Simulation summary

When the (011) surface of LiClO4 (Pnma) is calculated with r²SCAN, the VBM depth below vacuum is 8.34 eV.

When tetragonal GaTiSbO6 (P42nm) is calculated with r2SCANh, the theoretical band gap E_g is 3.12 eV.

We ran r²SCAN on monoclinic HfW2O6 (P21/c) and found that its enthalpy of formation is -2.63 eV/atom.

We ran r2SCAN+rVV10 on ZnFeAl2Te6 (P1) and found that its theoretical band gap E_g is 0.37 eV.

We ran r²SCAN on Ca3RhBi3 (Immm) and found that its enthalpy of formation is -0.81 eV/atom.

When orthorhombic Ba3TeS2(001) surface (Pnma) is calculated with r²SCAN, the specific surface energy is 0.28 J/m2.

We ran r²SCAN on orthorhombic Cs2NbCrAs4 (Ccce) and found that its enthalpy of formation is -0.41 eV/atom.

When hexagonal phosphorus trifluoride (P63) is calculated with diffusion Monte Carlo on cohesion (with LDA's fixed nodes, against r2SCAN+rVV10), the DMC correction to the cohesive energy is -0.04 eV/atom.

We ran r²SCAN on VAsO5 (P1) and found that its theoretical band gap E_g is 1.83 eV.

We ran r²SCAN on orthorhombic TiTa2VCr5 (Imm2) and found that its density is 9.70 g cm⁻³, its E_compound − E_competing phases is 38 meV atom⁻¹, its energy of cohesion is 4.74 eV/atom and its total DOS at the Fermi energy is 0.50 per eV per atom.

When monoclinic Mo2SiO5 (C2/m) is calculated with r²SCAN, the total magnetic moment per atom is 0.00 Bohr magnetons per atom.

When monoclinic Ta7Si (C2/m) is calculated with r²SCAN, the density is 15.43 g cm⁻³, the E_compound − E_competing phases is 20 meV atom⁻¹, the energy of cohesion is 7.77 eV/atom and the total DOS at the Fermi energy is 0.87 per eV per atom.